Computed values

formula	symmetry	functional	remark	computed VBM–CBM gap [eV]
InBO2	P21	HSE	-	2.06
rhombohedral F6TaTl	R-3	DD-r2SCANH with spin-orbit coupling	-	8.18
NdRu2Ir2B4	P-4	r2SCAN+rVV10	4f levels left out	0.00
orthorhombic GaPd2Y	Pnma	r²SCAN	-	0.00
tetragonal GeLiZn	P4/nmm	GGA-PBEsol	-	0.00
Ca2PbBr6	P-31m	DD-r2SCANH with spin-orbit coupling	-	4.67
SnBrF3	Cmc21	HSE	-	2.24
rhombohedral barium iodate (Ba(IO3)2)	R3	HSE	-	4.40
monoclinic ClF2GeNa	P21/m	an optimally tuned hybrid with spin-orbit coupling	-	5.71
rhombohedral N2SY2Zn	R-3m	GW (G₀W₀@r2SCAN)	-	3.41
tetragonal Mg3NO3Sc	P4/mmm	HSE	-	2.08
AgNbBr3Cl3	C2	HSE	-	2.00